According to PBE, the (11-20) surface of InGaAsSb (R3m) (4.4 Å film) has a theoretical smallest direct gap of 1.450 eV.
According to PBE+D3(BJ), α-Sn (Fd3̄m) (remark: doubtful) has a N(E) within ~0.2 eV of EF of 0.053 states/eV per atom.
At the rev-vdW-DF2 level, the (100) facet of HfO₂ (P4₂/nmc) (5.3 Å thick layer) (remark: doubtful: it includes the strain energy of another functional's geometry) shows a surface energy of 2.1 J/m^2.
According to PET-OMat-S (machine-learned potential), ordered Mg₀.₂₅Hg₀.₅Zn₀.₂₅Te (I4̄) has a G_Hill of 15.01 GPa, an E_VRH of 39.48 GPa, an elastic stiffness coefficient c11 of 46.80 GPa, an elastic stiffness coefficient c12 of 29.52 GPa, an elastic stiffness coefficient c13 of 29.68 GPa and an elastic stiffness coefficient c33 of 48.44 GPa.
According to LDA, Cd3HgZnTe5 (P1) (remark: doubtful: it includes the strain energy of another functional's geometry) has a ΔE_mix vs. Cm Cd₄ZnTe₅ and Cm Hg₄ZnTe₅ of 1.651 meV/atom.
Experimentally, In0.5Al0.5N (alloy, wurtzite, P63mc) has an optical gap of 2.56 eV (film, sputtered on sapphire, degenerate n-type 10^20-10^21 cm-3, Burstein-Moss shifted). According to PBEsol, the (110) facet of ordered In₀.₅Al₀.₅N (I4̄2d) (10.0 Å thick layer) has a theoretical VBM–CBM gap of 1.0 eV.
According to MACE-MPA-0 (machine-learned potential), a neutral O vacancy defect (Vac(O)) (next to 5 Mg and 1 Zn) in Mg₂ZnO₃ (P2₁/m) (relative to the pure elements, supercell of 24 atoms) has a formation enthalpy of 6.5 eV.
In the lab, MgO (Fm-3m) shows an ionisation energy of 9.1 eV (UPS). According to LDA, the (110) surface of MgO (F-43m) (9.6 Å film) has a valence band maximum below the vacuum level of 5.8 eV.
Experiment gives LaRhO3 (Pnma) a band gap of 1.35 eV. At the HSE06 level, perovskite LaRhO₃ shows a theoretical largest gap near EF of 2.152 eV and a theoretical occupied-unoccupied gap of 2.152 eV.
According to PBEsol, MoGeSi (I4mm) has a unit-cell parameter a of 3.242 angstrom, a c of 8.002 angstrom, a mass per unit volume of 7.767 g/cm3, an average nearest-neighbor distance ⟨dNN⟩ of 2.615 angstrom and a min. internuclear distance of 2.613 angstrom.
According to PBE+D3, the (11-20) surface of CaZn2As2 (P-3m1) (6.3 Å film) has a theoretical VBM–CBM gap of 0.6 eV.
According to BLYP, the (112̄0) facet of MoRu (P6̄m2) (8.2 Å thick layer) (remark: doubtful: it includes the strain energy of another functional's geometry) has a surface energy of 1.9 J/m^2.
According to Stillinger-Weber (force field), a sheet of WSTe has a mean 2D Young's modulus of 93.42 N/m.
At the PBE level, Ti₅C₂N₃ (C2/m) shows a N(E) within ~0.2 eV of EF of 0.354 states/eV per atom.
At the PBEsol level, a neutral Ag-on-Re antisite defect (Ag(Re)) in ReAg₂Cl₆ (R3̄) (relative to the pure elements, supercell of 36 atoms) (remark: not the ground state; doubtful: it includes the strain energy of another functional's geometry) shows a formation enthalpy of 0.7 eV.
According to r²SCAN, ordered NaTa₀.₅Nb₀.₅O₃ (R3) has an electron effective mass of 0.76 mₑ.